r²SCAN predicts that In2AlGaB2N6 (P1) (at 1.5 GPa) has a static ε_r of 11.3.
r²SCAN gives La2TlO4F (C2/m) a static ε_r of 23.9.
GGA-PBEsol predicts that AgBO₂ (No. 122) has a static ε_r of 12.0.
GGA-PBEsol predicts that Ir₃RhP₄S₄ (No. 146) has a static ε_r of 18.4.
r²SCAN predicts that Sr₂Se₅S (No. 1) (remark: doubtful) has a static ε_r of 10.3.
GGA-PBEsol predicts that Cs₂La₂ZnCdS₆ (No. 38) has a static ε_r of 11.6.
r2SCAN+D4 predicts that Ca₂MgO₃ (No. 164) has a static ε_r of 13.5.
GGA-PBEsol predicts that KLuO2 (P63/mmc) has a static ε_r of 14.0.
r2SCAN+D3(BJ)-ATM gives Rb₂MgI₃Cl (No. 71) a static ε_r of 8.5.
r²SCAN gives Zn₃CdO₂S₂ (No. 5) (+1% biaxial strain in the (001) plane) a static ε_r of 10.3.
GGA-PBEsol predicts that KGaSnS4 (I-4) has a static ε_r of 8.1.
GGA-PBEsol predicts that Ba2BiTaO6 (C2/m) has a static ε_r of 79.0.
r²SCAN gives Na₂Ga₂O₂SSe (No. 6) (+1% biaxial strain in the (001) plane) a static ε_r of 6.9.
r²SCAN gives K₂TeO₄ (No. 139) a static ε_r of 12.3.
r²SCAN predicts that CdZn5S4Se2 (P3m1) (+6.75% shear strain between [0001] and [11-20]) has a static ε_r of 9.1.
r²SCAN gives tetragonal BaO2 (I4/mmm) (+2.4% shear strain between [001] and [110]) a static ε_r of 14.0. As measured, unstrained BaO2 (C11, I4/mmm) has a static permittivity of 10.7 (at 2 MHz).
r²SCAN gives In₂GaAl₂N₅ (No. 160) (-1% uniaxial strain along [1-100]) (remark: doubtful) a static ε_r of 10.3.
r²SCAN predicts that Ba3AlO4F (I4/mcm) has a static ε_r of 21.5.
r²SCAN predicts that CaZn2SeO6 (R3) has a static ε_r of 16.4.
r²SCAN predicts that BaHfP₂O₈ (No. 12) has a static ε_r of 12.3.
r²SCAN predicts that ilmenite-type ZnTiO₃ (No. 148) (+1.2% biaxial strain in the (0001) plane) has a static ε_r of 26.5. Experiment gives unstrained ZnTiO3 (R-3) a static permittivity of 21 (ceramic, at microwave frequency).
r²SCAN gives Al₂Se₂Te (No. 109) (-1.5% uniaxial strain along [100]) a static ε_r of 7.5.
r2SCAN+D3(BJ)-ATM gives pyrochlore Ca₂Ta₂O₇ a static ε_r of 54.9. In the lab, Ca2Ta2O7 (monoclinic weberite polytype) shows a static permittivity of 22.6 (ceramic, microwave frequency, corrected for porosity).
GGA-PBEsol predicts that Li₃NbS₃Te (No. 160) (+1% biaxial strain in the (0001) plane) has a static ε_r of 4.6.
GGA-PBEsol gives BeCdZn2Te4 (R3m) (remark: doubtful) a static ε_r of 11.0.
r²SCAN gives KInW2O8 (P-3m1) (on the lattice of RbInW2O8) a static ε_r of 7.7.
r²SCAN predicts that CaMgSe₂ (No. 12) has a static ε_r of 9.4.
r²SCAN predicts that NaAgMgSnS4 (I-4) has a static ε_r of 7.1.
GGA-PBEsol gives Sr₂PdPtH₈ (No. 12) a static ε_r of 12.4.
r²SCAN gives Y₂OS₂ (No. 72) a static ε_r of 17.7.
GGA-PBEsol gives CsCl₃ (No. 166) a static ε_r of 8.9.
r²SCAN gives PbBiVO₅ (No. 2) (at 7.5 GPa) a static ε_r of 28.7.